formula  space group  system  functional  remark  result
MnFe2NiB2  Fmm2  +3.6% [100]/[010] shear strain  PET-OMat-S (machine-learned potential)  -  strain energy 4.515 meV per atom; shear stress τ 4.429 GPa
ordered Si0.5Ge0.25Sn0.25  R3m  uniaxial strain ε = +0.8% along [1-100]  GGA-PBEsol  -  strain energy 0.456 meV per atom; stress along the uniaxial loading direction (positive for tension) 0.851 GPa
CdHgTe2  Pmc21  +3.6% uniaxial strain along [100]  GGA-PBEsol  -  strain energy 4.811 meV per atom; stress along the uniaxial loading direction (positive for tension) 1.279 GPa
Cu2Cd  P63/mmc  uniaxial strain ε = +1% along [11-20]  PET-OMat-S (machine-learned potential)  -  strain energy 0.346 meV per atom; stress along the uniaxial loading direction (positive for tension) 0.735 GPa
Ag2Tl2AsCl  Pmn21  uniaxial strain ε = -2% along [001]  PET-MAD-S 1.6 (machine-learned potential)  -  strain energy 0.782 meV per atom; stress along the uniaxial loading direction (positive for tension) -0.458 GPa
C  -  atomically thin sheet, ΔL/L0 = +4.8% along the in-plane direction orthogonal to a shortest lattice vector, other dimensions clamped  SCC-DFTB+LJ (tight binding)  -  strain energy 74.93 meV per atom; uniaxial stress as force per unit width (positive for tension) 17.97 N/m
SnPbGe2Si16  Pm  +1.5% (001) biaxial strain  GGA-PBE  -  strain energy 5.375 meV per atom; mean in-plane stress σ∥ (positive = tensile) 2.538 GPa
rutile MgF2  -  -0.5% (001) biaxial strain  PBE+D3(BJ)  -  strain energy 0.558 meV per atom; mean in-plane stress σ∥ (positive = tensile) -0.926 GPa
ordered Sn0.5Ge0.1Si0.4  Imm2  -3% equibiaxial strain in (001), other strain components zero  LDA  doubtful  strain energy 23.88 meV per atom
NiFe  P-6m2  uniaxial strain ε = -1.6% along [1-100]  SevenNet-l3i5 (machine-learned potential)  -  strain energy 0.846 meV per atom; stress along the uniaxial loading direction (positive for tension) -1.435 GPa
CsI  Fm-3m  +1.5% biaxial strain in the (001) plane  PBE+D3(BJ)  -  strain energy 2.121 meV per atom; mean in-plane stress σ∥ (positive = tensile) 0.375 GPa
W2MoGe3Si3  I4mm  +2% (001) biaxial strain  GGA-PBEsol  -  strain energy 15.39 meV per atom; mean in-plane stress σ∥ (positive = tensile) 8.653 GPa
Ca2H2ClBr  P4mm  -3% equibiaxial strain in (001), other strain components zero  PET-MAD-S 1.6+D3(BJ) (machine-learned potential)  -  strain energy 12.23 meV per atom; mean in-plane stress σ∥ (positive = tensile) -3.933 GPa
ordered MoS1.25Se0.25Te0.5  P3m1  -4.5% (0001) biaxial strain  rev-vdW-DF2  -  strain energy 64.76 meV per atom; mean in-plane stress σ∥ (positive = tensile) -12.27 GPa
cubic SrF2  -  -1.5% (001) biaxial strain  LDA  -  strain energy 3.238 meV per atom; mean in-plane stress σ∥ (positive = tensile) -2.315 GPa
Sn3PbS2Se2  -  sheet, +0.75% biaxial strain in its plane  SevenNet-l3i5 (machine-learned potential)  -  strain energy 0.680 meV per atom; mean in-plane 2D stress (positive = tensile) 0.308 N/m